We ran r²SCAN on Mg₄PdAu₃ in R-3m and found that its spectral reflectance R(λ) at 450 nm is 80 %, its spectral reflectance R(λ) at 550 nm is 85 %, its spectral reflectance R(λ) at 633 nm is 82 % and its spectral reflectance R(λ) at 650 nm is 81 %.